crystal & system & theory & remark & result \\
\hline
WF$_6$ on an a-SiO$_2$ slab with surface densities of 2.1 trimethylsiloxy and 2.1 OH per nm² & molecularly adsorbed at 0.69 per nm² & r²SCAN+rVV10 & distant slab atoms move, so it may depend on the cell's size; one small patch, and a learned potential made the glass; the surface is metastable, as it has a lower form & E$_{def}$(surface) 0.43 eV; E$_{def}$(adsorbate) 1.17 eV; adsorbate-surface interaction energy E$_{int}$ at the adsorbed geometry -2.25 eV; adsorption energy contribution from nonlocal vdW correlation -0.53 eV \\
CoCp(CO)2 adsorbed on hydroxylated monoclinic HfO2(-111), with 2.3 terminal OH, 2.3 bridging OH and 2.3 H2O per nm² & molecularly adsorbed at 0.76 per nm² & r²SCAN+rVV10 & - & E$_{def}$(surface) 0.15 eV; E$_{def}$(adsorbate) 0.01 eV; adsorbate-surface interaction energy E$_{int}$ at the adsorbed geometry -1.01 eV; adsorption energy contribution from nonlocal vdW correlation -0.46 eV \\
ZrCp2Me2 adsorbed on hydroxylated α-Al2O3(0001), with 15.3 bridging OH per nm² & molecularly adsorbed at 0.73 per nm² & r²SCAN+rVV10 & - & E$_{def}$(surface) 0.01 eV; E$_{def}$(adsorbate) 0.06 eV; adsorbate-surface interaction energy E$_{int}$ at the adsorbed geometry -0.95 eV; adsorption energy contribution from nonlocal vdW correlation -0.53 eV \\
atomic H adsorbed on bare Si(111), with adatoms and rest atoms (2×2) & 0.65 adsorbates per nm² & r²SCAN+rVV10 & the gap nearly closes, so it's sensitive to the cell and method & E$_{def}$(surface) 0.40 eV; adsorbate-surface interaction energy E$_{int}$ at the adsorbed geometry -3.63 eV; adsorption energy contribution from nonlocal vdW correlation 0.00 eV; zero-point vibrational energy difference upon adsorption 0.21 eV; maximum adsorbate vibrational wavenumber (harmonic approximation) 2118 cm^-1 \\
EtNH2 adsorbed on TiN(111), with a full layer of NH in the places of the next N & molecularly adsorbed at 1.08 per nm² & r²SCAN+rVV10 & an idealized termination & E$_{def}$(surface) 0.04 eV; E$_{def}$(adsorbate) 0.00 eV; adsorbate-surface interaction energy E$_{int}$ at the adsorbed geometry -0.44 eV; adsorption energy contribution from nonlocal vdW correlation -0.24 eV \\